When anatase TiO₂ (100) (bulk I41/amd, free-standing slab, 8 cation layers) ((2×1) cell, NH-for-O substitution at a coverage of 4 per 72 Å² on each side) is calculated with LDA on r2SCAN+rVV10 geometries (remark: not checked against measurements; these methods wrongly put other TiO2 phases below rutile), the energy relative to the bulk rutile (P42/mnm) phase and free NH3 and H2O at 0 K is 431.7 meV per cation and the bulk energy of the corresponding polymorph with respect to rutile (P42/mnm) is -35.8 meV per cation.